Experiment gives In2Te3 (F-43m) a smallest direct gap of 1.14 eV (298 K). HSE03 gives In2Te3 (#44) a calculated lowest direct bandgap of 0.801 eV.
r²SCAN gives HfNb2MoAs4 (#25) (in the TaNb2MoAs4 lattice) a mean nearest-neighbour distance of 2.591 angstrom and a mean distance between the hafnium site and the 6 closest atoms of 2.648 angstrom.
r²SCAN gives Bi2Si3O9 (#176) ([1-100] axis strained uniaxially by -2.4%) a volume per atom of 13.6 A^3/atom.
PET-OMat-S (machine-learned potential) gives Ge3Sn8C (P3m1) (-1.5% biaxial strain in the (0001) plane) an E_strained − E_unstrained of 3.675 meV per atom and a mean in-plane stress (negative in compression) of -1.324 GPa.
HSE gives TiGeO4 (#82) (in the SiGeO4 lattice) an elastic tensor component C33 of 36.44 GPa, an elastic tensor component C44 of 3.26 GPa, a Hill-averaged Poisson ratio of 0.374, a polycrystalline longitudinal sound velocity of 3.270 km s⁻¹, a polycrystalline shear wave velocity of 1.468 km s⁻¹ and a Debye characteristic temperature from elastic data of 196.4 K.
WC predicts that V2Bi5O12 (#12) (spin polarization neglected) (remark: doubtful: it includes the strain energy of another functional's geometry) has a ΔE with respect to the FM-initialized state of 66.10 meV per V atom.
SevenNet-l3i5 (machine-learned potential) gives A15 Cr3Rh (#223) ((001)-plane biaxial strain: +1%, cell clamped out of plane) an E_strained − E_unstrained of 4.294 meV per atom and a mean in-plane stress (negative in compression) of 5.328 GPa.
HSE predicts that Tl2Cu2ZrSe4 (C2/m) (+1% biaxial strain in the (001) plane) has a volume per atom of 24.1 A^3/atom.
r²SCAN gives AgAlZr2O6 (#25) a calculated density of 5.112 g/cm^3, a mean nearest-neighbour distance of 1.989 angstrom, a lattice parameter along the a axis of 3.589 angstrom, a unit-cell edge length b of 9.177 angstrom, a c-axis lattice parameter of 4.076 angstrom and a mean distance between the silver site and the 8 closest atoms of 2.625 angstrom.
PET-OMAD-S (machine-learned potential) predicts that SrPb2SnTe3S (#6) ([100] axis strained uniaxially by +2%) has an E_strained − E_unstrained of 1.198 meV per atom and a tension-positive uniaxial stress of 0.605 GPa.
PET-MAD-S 1.6 (machine-learned potential) gives Mg6Si2NF (#225) (+1.6% biaxial strain parallel to (111)) a volume per atom of 15.6 A^3/atom.
PET-OMat-S (machine-learned potential) predicts that CoPtCuAl3 (#65) has a volume per atom of 13.2 A^3/atom.
r²SCAN predicts that BAlN2 (#29) (-3% biaxial strain parallel to (001)) has a largest B–ligand distance in the first coordination shell of 1.657 angstrom and a perpendicular strain ε⊥ along the (001) normal of 2.326 %.
PET-OMAD-S (machine-learned potential) gives Pb4SnSTe4 (#166) an elastic tensor component C44 of 41.70 GPa, a Hill-averaged Poisson ratio of 0.289, a polycrystalline longitudinal sound velocity of 2.972 km s⁻¹, a polycrystalline shear wave velocity of 1.619 km s⁻¹ and a Debye characteristic temperature from elastic data of 170.6 K.
PET-OMat-S (machine-learned potential) predicts that HfCo2P2 (#164) (remark: without LO-TO splitting) has an ω_max(Γ) of 407 cm-1.
GGA-PBEsol predicts that CdHg4Se5 (#82) (-3% biaxial strain parallel to (001)) has an E_strained − E_unstrained of 6.739 meV per atom and a mean in-plane stress (negative in compression) of -1.246 GPa.